Calculations on Nb5Te2Br8 [C2/m] with r²SCAN+D4 yield a formation energy of -0.95 eV/atom.

With DFT-r2SCAN, we obtain for Ni3GeSi5 [P4/nmm, No. 129] a bulk modulus of 155 GPa.